formula & space group & method & remark & highest-frequency Γ mode without LO–TO splitting [cm⁻¹] \\
\hline
SrBiBS$_{4}$ & C2/m & MACE-MPA-0 (machine-learned potential) & without LO-TO splitting & 822 \\
Mg-Cu-Zn compound Mg$_{4}$CuZn & I422 & PBEsol & without LO-TO splitting & 264 \\